Computed values

r2SCAN with spin-orbit coupling gives Cu3PSe2S2 (Pmn21) a r2SCAN spin splitting at the conduction band minimum of 0.000 meV, a linear-in-k spin-splitting parameter of the conduction band edge from r²SCAN of 0.13 eV Å, a proportion of Rashba-type spin texture at the CB edge calculated with r²SCAN of 96 %, a fraction of the CBM spin texture along a single axis (r2SCAN) of 71 %, an overall weight of one spin axis in the CB-edge spin texture with the r2SCAN meta-GGA of 70 % and a valence-band-edge valley splitting calculated with r²SCAN of 0.000 meV.
HSE gives RbTaO3 (Pm-3m) a theoretical minimum direct band gap of 3.93 eV and a theoretical fundamental gap including spin–orbit effects of 3.32 eV.
r²SCAN predicts that W2TaSi6 (C222) has a mean E_vac for a set of vacancies of 1.22 eV.
r²SCAN predicts that NiZrSi2 (Cmcm) has a mass density of 5.89 g/cm3, an energy relative to the most stable decomposition products of 9 meV atom⁻¹, an atomisation energy per atom of 5.69 eV/atom and a density of states at the Fermi level of 0.19 per eV per atom.
r2SCAN+U+rVV10 gives TiNi7O16 (P-3m1) a V/N of 9.9 Å^3/atom.
r²SCAN gives Pt3Au (R-3m) a mass density of 20.56 g/cm3, an energy relative to the most stable decomposition products of 30 meV atom⁻¹, an atomisation energy per atom of 5.09 eV/atom and a density of states at the Fermi level of 1.26 per eV per atom.
HSE predicts that SrBaLi2H6 (P4/mmm) has a ΔHf of -0.57 eV/atom.
r²SCAN gives the (113) surface of Y2CoGa8 (P4/mmm) (no spin) a surface energy per unit area of 1.11 J m⁻².